Computed values

Calculations on P trapped at a vacancy of Al in tetragonal Al1 N2 Ti1 in I41/amd (P coordinated to 3 N, one Ti atom shifted from its own site onto the Al sublattice, vacancy formation energy included, P referenced to P2 gas and removed Al to elemental Al) with r2SCAN (remark: not checked against measurements) yield a solution energy (without zero-point energy) of 4.03 eV and a solution energy (with zero-point energy) of 4.08 eV.
With r2SCAN+rVV10, we obtain for aminated m-HfO2(001) (3.8 bridging NH2, 3.8 bridging OH per nm²) with adsorbed HCOOH (molecular adsorbate, areal density 0.95 nm⁻²) (remark: the surface is metastable, as it has a lower form; at best metastable, as a reacted form is lower in r2SCAN+rVV10) a deformation energy of the surface of 0.28 eV, a deformation energy of the adsorbate of 0.15 eV, an interaction energy of the deformed adsorbate and surface of -1.44 eV, a nonlocal dispersion term of the adsorption energy of -0.25 eV, a zero-point energy change on adsorption of 0.05 eV and a highest harmonic wavenumber of the adsorbate of 3068 cm-1.
Calculations on the band of the Al-O stretch of O bonded to three Al and Hf (mixed with the Hf-O stretch of O bonded to Al and Hf; symmetric Hf-O stretch of O bonded to three Al and Hf; one mode per cell) at the reacting site after the step HfCl3* → HfCl2* + Cl* (earlier: HfCl4 dissociates at its bond to Cl) on bare α-Al2O3(0001) (1.4 nm² cell) with r2SCAN+rVV10 (remark: not checked against measurements; other bonds also changed, which the equation doesn't show; the product may have lower forms) yield an infrared intensity (per cell, field normal to the surface) of 23 km/mol.
With RPBE on r2SCAN geometries, we obtain for vacancy-mediated Ge diffusion in cubic Ru1 Si1 in Pm-3m (Ru sublattice, paired with V_Ru, rich limits at the elemental references or the onset of spontaneous vacancy formation, other compounds not considered) (remark: the same calculation in r2SCAN missed its lab check; may not be converged with the cell's size; an upper bound; diffusion in real samples may be far faster) an activation energy of diffusion with equilibrium vacancies (Ru-rich) of 3.64 eV and an activation energy of diffusion with equilibrium vacancies (Si-rich) of 3.17 eV.
Calculations on an adsorbed Cl atom on the Si-terminated TaSi2(10-12) surface precovered with 6.5 I atoms/nm² (slab cell with a surface area of 1.53 nm²) with rev-vdW-DF2 (remark: the surface itself rearranges; the search may have missed a lower arrangement of the layer) yield a shortest bond from adsorbate Cl to surface Si of 2.28 Å and a shortest bond from adsorbate Cl to surface Ta of 2.62 Å.
With DD-PBE0 on HSE06 geometries, we obtain for Mg on Al's site next to Mg on Al's site in wurtzite AlN in P63mc (charge -1, spin 1/2, about Cs symmetry, nucleus: Mg with 4 N at 2.00 to 2.07 Å, part of the defect, 2.07 Å from the atom with the most spin) a quadrupole coupling eQVzz/h of ²⁵Mg of 9.43 MHz and a net spin on the atom (in its Voronoi cell) of 0.009 electrons.
With r2SCAN, we obtain for near-interfacial V_O in model 2 of an amorphous HfO2/SiO2 bilayer, both layers amorphous (0.3 Å into the amorphous HfO2 from interface 1, total charge 0, reaction: the O vacancy + H2 → 2 H on its cations) (remark: one path at one site in one model; the H2 is bound to the site; may include a change elsewhere in the stack; the start was held apart, and is no minimum; not checked against measurements) a reaction energy (final less initial state) of -1.30 eV.
With transition-state theory on r2SCAN+rVV10, we obtain for the reaction H* + H* → H2(g) (recombinative desorption) at two bonded surface atoms (Ga-H and Sb-H) on otherwise clean GaAs(110) (1.35 nm² cell) (remark: this method missed its lab check on barriers) a log10 of the rate constant of crossing the barrier in s⁻¹ (400 °C) of 5.5, a log10 of the rate constant of crossing the barrier in s⁻¹ (550 °C) of 6.9 and a log10 of the rate constant of crossing the barrier in s⁻¹ (700 °C) of 7.8.